Calculated properties

Compound; Space group; Case; Functional; Remark; Result
δ′-NbN; P63/mmc; -; DFT (PBE); -; lowest optical phonon at the zone centre (negative if imaginary) 165.2 cm⁻¹
ScSbO₄; #82; -; DFT (r2SCAN); doubtful; hole mass (harmonic mean over directions) 4.229 m_e
Si₆C₅; #12; -; MACE-MPA-0 (machine-learned potential); -; bulk modulus 141 GPa
ordered Ge₀.₈₇₅Si₀.₁₂₅; #156; +1% biaxial strain parallel to (0001); DFT (PBEsol); -; "lattice constant a 4.030 Å; lattice constant c 13.03 Å; density 4.861 g/cm³; mean distance to the nearest neighbour 2.445 Å; shortest distance from Si to its first shell of neighbours 2.401 Å; longest distance from Si to its first shell of neighbours 2.447 Å"
LiBeBi; #129; -; DFT (r2SCAN); -; calculated smallest direct gap 0.732 eV
Ni₆InBi; #25; -; PET-OMat-S (machine-learned potential); without LO-TO splitting; top optical phonon 243 cm⁻¹
MgZnSe2; R3m; -; PBE+D3; -; calculated smallest direct gap 1.673 eV
WAl2NbCo8; P3m1; -; DFT (PBE); -; net moment 0.24 μB per atom